First-principles data

compound & space group & system & theory & remark & result \\
\hline
VC & Fm-3m & B migration by the interstitial mechanism & RPBE on rescaled r2SCAN geometries & not checked against measurements; run without spin, though r2SCAN would give the crystal moments & classical energy barrier to three-dimensional migration (no ZPE) 2.19 eV; energy barrier to diffusion in 3D with zero-point vibrational energy from r2SCAN 2.19 eV \\
pentatitanium trisilicide & P6$_{3}$/mcm, no. 193 & interstitial Cl ($\mathrm{Cl_{i}}$) diffusion & DFT-r2SCAN & not checked against measurements & classical energy barrier to three-dimensional migration (no ZPE) 6.64 eV; migration energy for three-dimensional diffusion including zero-point energy 6.63 eV \\
iron & Im$\bar{3}$m, no. 229 & interstitial B ($\mathrm{B_{i}}$) diffusion, spin-polarized, FM order & RPBE & this method missed its lab check on diffusivities & classical energy barrier to three-dimensional migration (no ZPE) 0.68 eV; migration energy for three-dimensional diffusion including zero-point energy 0.64 eV \\
platinum dialuminide & Fm$\bar{3}$m, no. 225 & interstitial N ($\mathrm{N_{i}}$) diffusion & RPBE on rescaled r2SCAN geometries & not checked against measurements; the lowest interstitial has a host atom off its site, which may take a high barrier to reach; in the undisturbed crystal it would dissolve less, bind to vacancies much more strongly and perhaps move faster & classical energy barrier to three-dimensional migration (no ZPE) 1.07 eV; energy barrier to diffusion in 3D with zero-point vibrational energy from r2SCAN 1.05 eV \\
ZrC & Fm-3m & O migration by the interstitial mechanism, at rest O takes a site of C and pushes that atom out & r2SCAN+rVV10 on rescaled r2SCAN geometries & not checked against measurements; reaching this path from the most stable site may cost more & classical energy barrier to three-dimensional migration (no ZPE) 2.27 eV; energy barrier to diffusion in 3D with zero-point vibrational energy from r2SCAN 2.30 eV \\